Computed values

Task: estimate the DFT (r2SCAN) result for the (10-10) surface of Sm3MnGaS7 [P6_3] (half a layer of Mn termination above 2 S, from the bulk band edges) (remark: 4f levels left out).
Answer: E_vac − E_CBM 3.1 eV

Q: What does DFT (r2SCAN) give for the (2 0 -1) surface of monoclinic Cr3Se4 (Se termination above Cr)?
A: The out-of-plane displacement of outer selenium atoms (positive away from the slab centre) is 0.00 Å.

Task: estimate the DFT (r2SCAN) result for the (0 1 0) surface of Ca2MgWO6 [P2_1/c] (O termination above O, from the bulk band edges).
Answer: valence band maximum below the vacuum level 7.3 eV

Q: What does DFT (r2SCAN) give for a random alloy of FePdMnAl [I4mm]?
A: The atomic volume is 14 A^3/atom.

Q: What does hybrid DFT (HSE06) give for a La atom occupying a Hf lattice site neighboring a B atom occupying a Si lattice site in hafnon (HfSiO4) (remark: the host may rearrange around B_Si–La_Hf(+1))?
A: The binding energy Eb (positive = bound) for p-type limit, EF = Ev is 0.95 eV.

Task: estimate the r²SCAN+rVV10 result for Ba2YGaTe5 [Cmc2_1].
Answer: ΔEf -1.6 eV/atom

Q: What does r²SCAN+rVV10 give for the (10-1) surface of Bi4As3S [Pm] (ending in 2 Bi over AsS and, on the other side, ending in 2 As over 2 Bi)?
A: The averaged surface energy E_surf is 0.48 J/m^2 and the mean surface stress (fxx + fyy)/2 (tension positive) is 1.0 N/m.

Task: estimate the r²SCAN with HSE06 band edges result for a vanadium atom occupying a Si lattice site in 3C-SiC [F-43m] (growth conditions most conducive to defect formation) (remark: further charges may be stable).
Answer: formation energy in the +1 charge state with the Fermi level at the valence band maximum 1.20 eV, formation energy in the 0 charge state with the Fermi level at the valence band maximum 2.60 eV and formation energy in the -1 charge state with the Fermi level at the valence band maximum 5.13 eV

Task: estimate the DFT (r2SCAN) result for the (1 0 0) surface of BaPd4B [Pnma] (Ba termination above 2 Pd).
Answer: specific surface energy 1.2 J/m^2

Task: estimate the r²SCAN with HSE06 band edges result for the F self-interstitial in YInF6 [Fm-3m].
Answer: ε(+1/0) − Ev 0.96 eV, Ec − ε(+1/0) 7.33 eV, ε(0/-1) − Ev 2.73 eV and Ec − ε(0/-1) 5.56 eV

Q: What does hybrid DFT (HSE06) give for the (01-12) surface of Cs3(B12H12)Cl [R-3m] (ending in half a plane of Cs2H4 over H, from the bulk band edges)?
A: The valence band maximum below the vacuum level is 6.4 eV.

Q: What does r²SCAN with HSE06 band edges give for a N vacancy in ZnGaON [Pca2_1] (in equilibrium with the competing phases the host would decompose into) (remark: further charges may be stable)?
A: The formation energy in the +3 charge state with the Fermi level at the valence band maximum is -1.24 eV, the formation energy in the +2 charge state with the Fermi level at the valence band maximum is -0.52 eV, the formation energy in the +1 charge state with the Fermi level at the valence band maximum is -0.01 eV and the formation energy in the 0 charge state with the Fermi level at the valence band maximum is 2.64 eV.

Q: What does DD-RSH-CAM give for F on O's site in BaHI3O9 [P21/c] (site 4e at 0.34 0.7 0.74)?
A: The ε(+1/-1) − Ev is 3.63 eV and the Ec − ε(+1/-1) is 2.51 eV.

Task: estimate the r²SCAN with HSE06 band edges result for a Fe atom occupying a Mg lattice site in Mg2HgS3 [Fdd2] (lattice site 8a (0 0 0), growth environment most favourable for its incorporation).
Answer: formation energy in the +2 charge state with the Fermi level at the valence band maximum -1.18 eV, formation energy in the +1 charge state with the Fermi level at the valence band maximum -1.28 eV, formation energy in the 0 charge state with the Fermi level at the valence band maximum 0.26 eV and formation energy in the -1 charge state with the Fermi level at the valence band maximum 3.20 eV

Task: estimate the DFT (r2SCAN) result for the (1 1 0) surface of tetragonal BaTiO3 [P4mm] (half a layer of O termination above BaTiO).
Answer: out-of-plane displacement of outer oxygen atoms (positive away from the slab centre) -0.25 Å

Task: estimate the DFT (r2SCAN) result for a neutral Ni vacancy in NiCu2Zn [P4/mmm] (under nickel-rich conditions).
Answer: formation energy before geometry optimization 1.19 eV and variation of the total magnetic moment 0.0 μ_B